According to DFT-LDA, ordered LaZnAl₀.₅Ga₀.₅ in Cm has an E_form of -0.5 eV per atom. According to DFT (r2SCAN), ZrPd6Pt2 in Immm has an E_form of -0.5 eV per atom. According to DFT (PBEsol), In2Al2N3P in Cm has an E_form of -0.5 eV per atom. At the hybrid DFT (HSE06) level, ordered Cs₀.₅K₀.₅GeF₃ in Pm shows an E_form of -2.5 eV per atom. At the hybrid DFT (HSE06) level, Nb₅WC₃ in P3m1 shows an E_form of -0.6 eV per atom. At the GAM level, HgIn₄P₄Se in R3m shows an E_form of -0.1 eV per atom. According to MACE-MPA-0 (machine-learned potential), AgAlTe₂ in P4₂/m has an E_form of -0.3 eV per atom. At the DFT (r2SCAN) level, Cr₂Rh in Fd-3m shows an E_form of 0.1 eV per atom. According to DFT-LDA, LaNaS₂ in R3m (remark: doubtful: it includes the strain energy of another functional's geometry) has an E_form of -1.9 eV per atom. According to MS2, Sr2SnS3 in C2/c (remark: doubtful: it includes the strain energy of another functional's geometry) has an E_form of -1.7 eV per atom. At the LAK level, ordered GeSe₀.₅Te₀.₅ in R3m (remark: doubtful: it includes the strain energy of another functional's geometry) shows an E_form of 0.0 eV per atom. At the DFT-LDA level, In4Al2As3Sb3 in P3m1 (remark: doubtful: it includes the strain energy of another functional's geometry) shows an E_form of -0.2 eV per atom.